Simulation summary

At the PET-OMAD-S (machine-learned potential) level, zirconium tin selenide (ZrSnSe$_4$) [C2/m, #12] (remark: doubtful: it includes the strain energy of another functional's geometry) shows an enthalpy of formation of -0.79 eV/atom. According to PBE+D3(BJ), the (110) facet of SnSeS [Imma, #74] (13.5 Å thick film) has an E$_{vac}$ − E$_{VBM}$ of 5.83 eV. According to HSEsol, the (10-11) surface of Al2S3 [R-3c] (5.0 Å film) has a calculated band gap of 2.96 eV. Experiment gives bulk Al2S3 (P61) a band gap of 4.1 eV. At the PBE+D3 level, a two-dimensional structure of 4H-tin disulfide [P6$_3$mc, #186] (number of layers: 4) (remark: doubtful) shows an E$_{vac}$ − E$_{VBM}$ of 6.82 eV. When SnS2 (P-3m1) is measured, the ionisation energy is 6.44 eV (single crystal, 300 K, slight surface contamination, possible band bending, XPS).